Simulation summary

Cs2AgCrBr6 (Fm-3m) by r2SCAN+U+rVV10 shifted to the HSE06 gap -> direct absorption at 589 nm 0.00 per μm, efficiency of an ideal solar cell 0.5 μm thick by direct absorption 8.8 %
BaAcAlS4 (P21/m) by r2SCAN+rVV10 -> electron mass (at 6° from c) 0.52 m_e, electron mass (along b) 0.75 m_e, electron mass (at 6° from the normal to the bc plane) 0.96 m_e
SnZnCu$_{2}$Se$_{2}$S$_{2}$ (No. 42) by DFT-HSE06 -> calculated band gap 0.8 eV
Ti$_{4}$PS$_{5}$ (No. 12) by DFT-r2SCAN -> volume 18 Å³ per atom
BiBa$_{7}$Sb$_{2}$O$_{2}$ (No. 139) by r2SCAN+rVV10 -> unscreened plasma energy of free electrons 1.84 eV, least unscreened plasma energy over polarisations 1.23 eV, lowest plasmon 1.02 eV, width of clear window above plasmon 0.00 eV, sunlight absorbed by an opaque piece 71 %, daylight through a 10 nm film 51 %
CaSc2VO6 (P1) by r2SCAN+U -> hole mass (at 15° from [01−1]) 8.8 m_e, hole mass (at 21° from [1−10]) 11 m_e, hole mass (at 9° from [101]) 22 m_e
Al$_{2}$Ir$_{3}$Ta (No. 123) by DFT-r2SCAN -> nearest neighbours (Ir–Al) 2.57 Å, nearest neighbours (Ta–Ir) 2.81 Å
Y2Fe3Ir2B4 (Fmmm) by DFT-r2SCAN -> states at the Fermi level per eV per atom of its element (Y 4d) 0.14, states at the Fermi level per eV per atom of its element (Fe 3d) 0.30, states at the Fermi level per eV per atom of its element (Ir 5d) 0.068, states at the Fermi level per eV per atom of its element (B 2p) 0.051
Ag2Au6Sb (C2/m) by DFT-r2SCAN -> mean Bader basin volume (Ag) 16.5 Å³, mean Bader basin volume (Au) 19.3 Å³, mean Bader basin volume (Sb) 19.8 Å³
PtK$_{2}$SeS (No. 44) by DFT-HSE06 -> calculated band gap 2.2 eV
Au$_{7}$Mg$_{12}$Sr$_{2}$ (No. 174) by DFT-r2SCAN -> states at the Fermi level 0.43 per eV per atom
SnAl$_{3}$Ni$_{12}$ (No. 123), 119Sn Mössbauer spectrum by DFT-r2SCAN -> isomer shift against CaSnO3 or SnO2 (Sn) 1.43 mm/s, quadrupole splitting (Sn) -0.22 mm/s, field gradient Vzz (Sn) 2.64 ×10²¹ V/m², field gradient's asymmetry (Sn) 0.00